Simulation summary

formula; symmetry; case; method; remark; result
half-monolayer (2×1) phase of O in triply coordinated sites on Mo(110); -; "I atom (bonded to 3 Mo of the surface; one of 2 alike) of reacted SiH2I2 (split into SiH2 (on O) and 2 × I (on Mo)), areal coverage of 0.89 per square nanometer"; r²SCAN ΔSCF on r²SCAN+rVV10 geometries; "not checked against measurements; other products may be lower"; "ΔBE(I 3d5/2) vs. I bonded to Si in SiH2I2(g) (adsorbate-free surface work function Φ added) -1.97 eV; initial-state contribution to the I 3d5/2 core-level shift relative to I bonded to Si in gas-phase SiH2I2, with the work function of the adsorbate-free surface added 0.84 eV; final-state component ΔE_final of the I 3d5/2 shift from I bonded to Si in SiH2I2 gas, after addition of the work function of the surface without adsorbate -2.81 eV"
rutile TiO2 supercell (8 formula units) with 1 In substituting for Ti and 1 Cl for O; -; lowest-energy configuration in the search, zero-stress geometry, symmetry Cm, a ≤ b along the parent rutile axes; DFT-LDA; "not checked against measurements; undoped rutile TiO2 comes out much too soft; includes local shifts around the defects"; "mean Ti polar displacement ⟨u_a⟩ 0.083 Å; mean polar off-centring of titanium along the b axis 0.064 Å; polar displacement parallel to c averaged over titanium sites 0.000 Å"
gas-phase reaction MoOF4 + cyclo[NHSiH2NHSiH2] → Mo(cyclo[NSiH2NHSiH2])(OH)F4; -; "second reactant: a molecular model of a silazane ring of two Si; surface modeled: silicon nitride"; transition-state theory with Eckart tunneling on CCSD(T)//ωB97X-D3(BJ); "not checked against measurements; a structure keeps a stray imaginary mode; its basis overbinds saddles with such heavy atoms, so the barrier is probably too low"; "decadic logarithm of the reaction rate constant in cm³ per molecule per second at 100 °C in the high-pressure limit -34.1; decadic logarithm of the reaction rate constant in cm³ per molecule per second at 200 °C in the high-pressure limit -30.2; decadic logarithm of the reaction rate constant in cm³ per molecule per second at 300 °C in the high-pressure limit -27.5; decadic logarithm of the reaction rate constant in cm³ per molecule per second at 400 °C in the high-pressure limit -25.6"
wurtzite Al0.67Sc0.33N with Ti on 18.8% of the cation sites and compensating vacancies on 6.25% of the cation sites; -; stress-free, one quasi-random Al20Sc16Ti9N48 cell; DFT (r2SCAN); -; "basal-plane static dielectric constant at fixed strain 12.08; static dielectric constant along c at fixed strain 34.76"
gas-phase reaction SiI3OCH(CH3)2 → SiI2OCH(CH3)2 + I; -; -; ωB97M-V//PBE0-D3(BJ); not checked against measurements; 298 K enthalpy of reaction 285.4 kJ mol⁻¹
K/Ta co-substituted Sr3Ti2O7 (Ruddlesden-Popper phase, 2 K replacing Sr and 2 Ta replacing Ti in 2 f.u.); -; lowest arrangement found, stress-free, space group C2, the ideal Ruddlesden-Popper cell's axes a ≤ b; DFT-LDA; "not checked against measurements; includes local shifts around the defects"; "mean Ti polar displacement ⟨u_a⟩ 0.000 Å; mean polar off-centring of titanium along the b axis 0.000 Å; polar displacement parallel to c averaged over titanium sites 0.111 Å; point-charge polarization with formal ionic charges 11.6 μC/cm²"
amorphous In-Ga-Zn oxide (In:Ga:Zn = 3:2:1); -; "O atom (bonded to 2 In, 1 Ga and 1 Zn; 2.70 Å from the defect) at an O vacancy holding two H (charge +2; as one H on metal and a hydroxyl; the missing O was bonded to 2 In and 1 Zn; nearest metals In at 1.9 Å, Zn at 2.3 Å, In at 2.6 Å, Ga at 2.9 Å and Ga at 3.3 Å)"; LAK on r²SCAN geometries; "such values missed their lab check; a learned potential made the glass"; ¹⁷O quadrupolar coupling constant C_Q -3.51 MHz
a-InGaZnO (In:Ga:Zn = 2:2:1); -; "O atom (bonded to 3 In; to 3 In and 1 Zn without the defect; 3.91 Å from the defect) at interstitial H (charge +1; as a hydroxyl; nearest metals Zn at 2.5 Å, Zn at 2.7 Å, Ga at 2.8 Å, In at 2.8 Å and In at 2.9 Å)"; DFT (r2SCAN); "such values missed their lab check; a learned potential made the glass"; "¹⁷O quadrupolar coupling constant C_Q 4.65 MHz; η (EFG) 0.17"
alpha-TeO2; P41212; interstitial F; DFT (r2SCAN); -; "nearest-neighbor F-Te distance (charge state +1) 1.86 Å; nearest-neighbor F-Te distance (charge state -1) 2.25 Å"
am-InGaZnO4; -; "Ga atom (bonded to 4 O; 3.60 Å from the defect) at interstitial H (charge +1; as a hydroxyl; nearest metals Zn at 2.2 Å, In at 2.5 Å, In at 2.6 Å, Ga at 2.6 Å and In at 2.7 Å)"; HSE06 on r²SCAN geometries; "such values missed their lab check; a learned potential made the glass"; ⁷¹Ga quadrupolar coupling constant C_Q -8.9 MHz
fluorinated wurtzite ZnO (10-10) surface with an F coverage of 11.9 nm⁻²; -; reaction Zn(OCH3)* + F* + CH3OH(g) → Zn(OCH3)2* + HF(g) at a top Zn atom (originally bonded to 4 F and 1 O), 1.34 nm^2 surface supercell; RPBE//r²SCAN+rVV10; "not checked against measurements; the surface is metastable, as it has a lower form"; reaction energy of the ligand uptake step 0.68 eV
Si(110) covered with hydrogen except at the reacting site; -; band of the antisymmetric Si-Cl stretch of Cl bonded to Si (one mode per cell) at the reacting site after the step SiHCl3(g) → SiHCl2* + Cl* (at two bonded surface atoms (bare Si and bare Si)), supercell cross-section 1.3 nm²; DFT (PBEsol); the product may have lower forms; mean bond distance of the stretching bonds 2.060 Å
interstitial oxygen in amorphous indium zinc oxide (In:Zn = 1:1); -; at a site where it rests at charge 0 as a peroxide ion, with O bonded to Zn at 2.04 Å, In at 2.19 Å, In at 2.21 Å, and O bonded to Zn at 2.16 Å, In at 2.23 Å; HISS; "a learned potential made the glass; not checked against measurements, and a related check on crystals missed; a single hole may be bound too weakly; one site in one model"; "(0/-1) charge transition level below the CBM 0.90 eV; (-1/-2) charge transition level below the CBM 1.06 eV; (0/-1) charge transition level above the VBM 1.94 eV; (-1/-2) charge transition level above the VBM 1.78 eV"
gas-phase reaction TaMe → Ta + Me; -; -; PBE0-D3(BJ); -; "Ta-C bond length to the leaving ligand in the reactant 2.063 Å; total WMBO to the leaving ligand 1.08; inverse compliance constant of the breaking bond 252 N/m; total Bader charge of the departing ligand in the reactant complex -0.45 e; D_e to unrelaxed fragments 293 kJ mol⁻¹"
BEt3 adsorbed on bare Cu(111); -; molecular adsorbate, areal density 1.14 nm⁻²; rev-vdW-DF2; the same calculation in r2SCAN+rVV10 missed its lab check; binding energy to the surface (negative if bound) -0.67 eV
OH-terminated a-WO3 (4.1 OH/nm²) as a model for tungsten native oxide; -; reaction MoCl5 → MoCl4* + Cl*, 1.46 nm² supercell, gas pressure 10 Pa; transition-state theory on HSE06-D3(BJ)//r²SCAN+rVV10; "r2SCAN+rVV10 missed its lab check on sticking probabilities; one patch of a glass that a learned potential made; the product can fall back, so it assumes a further step that takes 1 s; the saddle may be that of another motion; with estimated vibrations"; "log10(r_net / s⁻¹) per site at 150 °C, competing reactions neglected -3.8; log10(r_net / s⁻¹) per site at 250 °C, competing reactions neglected -3.9; log10(r_net / s⁻¹) per site at 350 °C, competing reactions neglected -5.4; log10(r_net / s⁻¹) per site at 450 °C, competing reactions neglected -6.5"
the gas-phase ion-pair formation e⁻ + GaMe2(NMe2) → GaMe(NMe2)⁺ + CH3⁻ + e⁻; -; -; ωB97M-V//ωB97X-D3(BJ); not checked against measurements; thermodynamic threshold energy at 0 K 9.33 eV
clean RuAl(110); -; "C atom (in C4F3; bonded to 2 C, and to Ru of the surface) of reacted hexafluorobutadiene (split into 3 × F (on Al and Ru) and C4F3 (on Al and Ru)), areal coverage of 1.00 per square nanometer"; RPBE ΔSCF on r²SCAN+rVV10 geometries; "its lab check passed, but had no case like this; other products may be lower"; BE(C 1s) relative to the Fermi edge with single-line experimental calibration 284.27 eV
OH-terminated amorphous SiO2 (4.1 OH nm⁻²); -; "reaction O-H* + Hf(NMe2)4 → O-Hf(NMe2)3* + HNMe2 (Hf(NMe2)4 = tetrakis(dimethylamido)hafnium) at a full inhibitor layer of benzotriazole (bound by benzotriazole + OH* → C6H4N3* + H2O; 2.1 per nm²), less one molecule per cell,, 1.45 nm² supercell, gas pressure 10 Pa"; transition-state theory on HSE06-D3(BJ)//r²SCAN+rVV10; "not checked against measurements; one patch of a glass that a learned potential made; the reference layer relaxed to a lower form; the slab has a lower form; with estimated vibrations"; "log10(r_net / s⁻¹) per site at 150 °C, competing reactions neglected 1.8; log10(r_net / s⁻¹) per site at 250 °C, competing reactions neglected 0.7; log10(r_net / s⁻¹) per site at 350 °C, competing reactions neglected 0.0"
non-crystalline In-Zn oxide of metal composition In:Zn = 2:1; -; "In atom (bonded to 4 O and 1 H; to 5 O without the defect; 2.22 Å from the defect) at an O vacancy holding two H (charge 0; as two H on metals; the missing O was bonded to 4 In; nearest metals In at 2.1 Å, In at 2.2 Å, In at 2.7 Å, In at 3.0 Å and In at 3.5 Å)"; DFT (r2SCAN); "not checked against measurements; a learned potential made the glass; the structure isn't a minimum in HSE06; with the core hole its sign may differ"; "In 1s XPS binding energy shift (initial-state approximation) referenced to the mean of all In sites in the defect-free film 0.19 eV; initial-state indium 1s core-electron binding energy minus that of the same atom without the defect 0.43 eV"
gaseous Mo(CO)4(SMe2)⁺; -; doublet, cation of: tetracarbonyl(dimethyl sulfide)molybdenum; ωB97X-D3(BJ); -; zero-point vibrational energy 3.024 eV
silicon dangling bond backed by two Si and one Ge near the interface of HfO2/SiO2 on Si0.75Ge0.25(001) biaxially strained to Si; -; 0.4 Å into the Si0.75Ge0.25 from interface 1, the upper (001) face of Si0.75Ge0.25 against SiO2, total charge +1, reaction: Si-H + H in a bond of the channel → bare Si + H2; HISS; "one path at one site in one model; the same calculation in HSE06 missed its lab check"; "E_TS relative to isolated DB⁰ + H2(g) + h⁺ at the Si0.75Ge0.25 VBM 0.58 eV; energy of the final state with respect to the bare neutral dangling bond, a free H2 molecule and a hole at the Si0.75Ge0.25 valence band maximum -0.01 eV"
ligand-exchange pathway from MoOF4 + SiH(CH3)3 to MoH(O)F3 + SiF(CH3)3 in the gas phase; -; -; ωB97M-V//ωB97X-D3(BJ); "not checked against measurements; part of the path wasn't followed, so the barrier may be higher"; ΔH‡(298 K) relative to separated reactants on the singlet surface 54.6 kJ mol⁻¹
monoclinic HfO2; P21/c; F on O's site, charge 0, spin 1/2, on the O site with 3 Hf at a mean 2.08 Å, about C1 symmetry, nucleus: F with 3 Hf at 2.18 to 2.26 Å and 1 O at 2.48 Å, part of the defect, 2.21 Å from the atom with the most spin; PBEsol on HSE06 geometries; in a test radical the isotropic part was over 25% off the all-electron value; "a_iso(¹⁹F) 8.22 MHz; ¹⁹F axial hyperfine parameter (A∥ − a_iso)/2 4.55 MHz"
dissociative electron ionisation of an isolated ZrCl(OH) molecule giving neutral Zr(OH), Cl⁺ and 2 outgoing electrons; -; -; B2GP-PLYP-D3(BJ)//ωB97X-D3(BJ); "not checked against measurements; a ground state's spin is unsure; spin-contaminated"; thermodynamic threshold energy at 0 K 18.13 eV
amorphous Si3N4 with 4.3 NH2 and 4.3 NH per 100 Å² of surface; -; reaction N-H* + Si2H6 → N-SiH2(SiH3)* + H2, 1.16 nm² supercell, gas pressure 10 Pa; transition-state theory on rev-vdW-DF2//r²SCAN+rVV10; "not checked against measurements; its edge-sharing tetrahedra may be unusually reactive; one patch of a glass that a learned potential made; the slab has a lower form"; log10[k_des(product) (s⁻¹)] at 250 °C 12.9
gas-phase reaction Si(CH3)3(N(CH3)2) + SiF(OSiH3)3 → SiF(CH3)3 + Si(OSiH3)3(N(CH3)2); -; "second reactant: a molecular model of a fluoride; surface modeled: silica"; ωB97M-V//ωB97X-D3(BJ); not checked against measurements; ΔH‡(298 K) relative to separated reactants on the singlet surface 64.8 kJ mol⁻¹
VSi2; P6222; suspended (0001)-oriented film, 0.42 nm in thickness,, thickness of 2 atomic planes; PBEsol on rescaled r²SCAN geometries; -; g(E_F), electronic density of states per atom at the Fermi level 0.425 states/(eV atom)
hydroxylated α-Al2O3(0001), with 15.3 bridging OH per nm²; -; C atom (bonded to 2 O and C) of intact adsorbed CF3COOH, coverage 0.73 per nm²; r²SCAN on r²SCAN+rVV10 geometries; partly dissociated, with a bond stretched by over 18%; Bader charge on C in the ground state 1.78 e
gas-phase reaction Zr(OMe)3(OEt) → Zr(OMe)3 + OEt; -; -; r²SCAN-D4//PBE0-D3(BJ); not checked against measurements; BDE at 298 K 443.1 kJ mol⁻¹
post-reaction complex for the gas-phase ligand metathesis WOF4 + Si2H6 → WH(O)F3 + SiH3SiH2F; -; multiplicity = 1; ωB97X-D3(BJ); -; "r(Si–F) for the bond made in the reaction 1.66 Å; bond order (Mayer) of the Si–F bond formed on going from reactants to products 0.87"
rutile TiO2 with 2 Al for Ti and 1 O vacancy in 8 formula units; -; lowest arrangement found, (101) film clamped to the lattice of MoO2, space group P1, the ideal rutile cell's axes, single domain at 0 K and fixed strain; DFT (PBEsol); "the same calculation in r2SCAN+rVV10 missed its lab check; the cell is polar, so this may be a frozen ferroelectric's response; undoped rutile TiO2 comes out much too soft"; "lowest principal static k-value 17.2; middle eigenvalue of the static dielectric tensor 45.8; static relative permittivity ε_r (maximum principal value) 133"